Crystal & Symmetry & System & Method & Remark & Result \\
\hline
an O vacancy with added H near the interface of amorphous HfO2 on amorphous InGaZn4O7 & - & 0.2 Å into the amorphous HfO2 from interface 1 & HSE06 & one site in one model & net spin magnetic moment in charge state +1 0.00 μB; H–Zn bond length, the shortest bond of the H atom, in charge state +1 1.664 Å; IAO charge on the hydrogen atom (q = +1) -0.49 e \\
a-Ga2O3:F_i & - & fluoride site at q = -1, F–Ga bond lengths 2.07 and 2.18 Å, Fermi level at the CBM, referenced to ½F2 & HSE06 (relaxed in HSE06) & a learned potential made the glass; not checked against measurements; one site in one model & formation energy in charge state -1 -3.52 eV \\
2H-MoSe2 & P63/mmc & Hf on Mo's site & r²SCAN+rVV10 with HSE06 band edges & a lower state may be missing & highest stable charge q 0.00 e \\
gaseous Mo(NtBu)2(NMe2)⁻ & - & anion of: bis(tert-butylimido)(dimethylamido)molybdenum & ωB97M-V//ωB97X-D3(BJ) & - & spin multiplicity of the ground state 1 \\
dissociation of adsorbed CH3C(CH2)O into adsorbed CH3C(CH)O and H on Cu(111) & - & - & optB88-vdW//rev-vdW-DF2 & the same calculation in rev-vdW-DF2 missed its lab check & activation energy (Ea) relative to the adsorbed reactant state 1.19 eV \\
gas-phase reaction Ta(NMe2)3 → Ta(NMe2)2 + NMe2 & - & - & a collision-limit estimate on CCSD(T)//PBE0-D3(BJ) & not checked against measurements & log10 k∞ (s⁻¹), upper bound, 200 °C -20.9; log10 k∞ (s⁻¹), upper bound, 300 °C -13.8; log10 k∞ (s⁻¹), upper bound, 400 °C -8.9 \\
splitting of surface-bound SiH2Br into surface-bound SiHBr and one hydrogen adatom on the silicon/titanium-terminated (131) face of C54 TiSi2 (a-axis shortest, c-axis longest) & - & - & r²SCAN+rVV10//rev-vdW-DF2 & not checked against measurements & reaction energy relative to isolated adsorbed species, without coadsorbate interactions -0.39 eV \\
O-adsorbed Pt(111) (θ = 1.2 O/nm², initially adsorbate-free surface) & - & reaction O(g) → O(surface), periodic surface cell, 0.80 nm² in area & RPBE//r²SCAN+rVV10 & r2SCAN+rVV10 missed its lab check; r2SCAN+rVV10's magnetism here may be an artefact & mean ΔE_rxn from zero up to this coverage -3.70 eV \\
Al(CH3CH(CH2)CH3)2(Me-amd) on Al/Ir-terminated IrAl(110) & - & Me-amd: N,N'-dimethylacetamidinate & detailed balance with unit sticking on r²SCAN+rVV10//rev-vdW-DF2 & the same calculation in rev-vdW-DF2 missed its lab check on binding energies & log10 of the rate constant for desorption in s⁻¹ at 200 °C -6.4; log10 of the rate constant for desorption in s⁻¹ at 300 °C -1.5; log10 of the rate constant for desorption in s⁻¹ at 400 °C 1.9 \\
a-InGaZnO (In:Ga:Zn = 3:2:1) & - & O atom (bonded to 1 In and 2 Ga; 3.60 Å from the defect) at an O vacancy (charge +2; the missing O was bonded to 2 In and 1 Ga; nearest metals In at 2.0 Å, In at 2.4 Å, Ga at 2.6 Å, Ga at 3.0 Å and Ga at 3.4 Å) & HSE06 on r²SCAN geometries & such values missed their lab check; a learned potential made the glass & ¹⁷O C_Q 6.21 MHz \\
adsorbate-free Rh (111) facet & - & C atom (bonded to H, C and 2 Co) of intact adsorbed dicobalt hexacarbonyl tert-butylacetylene, adsorbed at a surface density of 1.01 × 10¹⁴ per cm² & PBEsol ΔSCF on r²SCAN+rVV10 geometries & not checked against measurements; at best metastable, as a reacted form is lower & core-level C 1s binding-energy shift (relative to C bonded to H, C and 2 Co in gaseous CCTBA, after adding the adsorbate-free surface's work function) -1.36 eV \\
hydrolytic scission of the Si–N linkage of Si(NHSiH3)2F-NHSiH3, a molecular model of silicon nitride, facilitated by 1,2-diaminoethane in aqueous medium & - & 3 extra explicit H2O, [etchant] = 1 M, associative pathway & LC-ωPBE-D3(BJ)/SMD//B3LYP-D4 & this method missed its lab check; ωB97M-V's Si-N barriers are far below those from measured etch rates & Δ‡G at 25 °C (greatest increase from the reactants or any preceding local minimum) 49.4 kJ/mol; lg(k/s⁻¹) per bond from Eyring theory at 25 °C and c(etchant) = 1 mol/L 4.1 \\
α-AlF3 & #167 & oxygen in an interstitial position & G₀W₀@r²SCAN + r²SCAN relaxation energies & a lower state may be missing; the host's gap may be too narrow; not converged with the cell's size; not checked against measurements & (+1/0) level relative to the valence band maximum 3.28 eV; (0/-1) level relative to the valence band maximum 8.00 eV \\
amorphous silicon oxycarbide with 9% C and no H (modelled as Si42C10O64) & - & one triplet O2 molecule, at one cell's bottleneck, in a ring of 6 Si, 1 C and 5 O atoms, centred 1.7 Å from the nearest atom of the undisturbed glass, closest contact O to O 2.31 Å & PBE0-D3(BJ) on r²SCAN+rVV10 geometries & not checked against measurements; the glass is a bond-switching model; the search can miss sites where the gas takes an electron or reacts & overall permeation barrier along the optimal minimum-energy path (MEP) through the glass, referenced to the isolated gas species 2.37 eV; diffusion activation energy ED (maximum along the most favourable pathway through the glass, measured from the most stable site) 2.59 eV \\
dissociation of adsorbed SiH2Cl2 into adsorbed SiHCl2 and H on Ni(111) & - & - & r²SCAN+rVV10//rev-vdW-DF2 & the same calculation in rev-vdW-DF2 missed its lab check; it probably has a faster way to split; no saddle, as the path falls straight to the products; a reactant or product has no intact minimum & energy of the highest point on the proposed path relative to the gas-phase reactant -2.10 eV \\
the gas-phase dissociative electron attachment e⁻ + FeBr2(CO)2 → FeBr(CO)2⁻ + Br & - & - & PBE0-D3(BJ)//ωB97X-D3(BJ) & not checked against measurements & thermochemical reaction threshold ΔE(0 K) 0.61 eV \\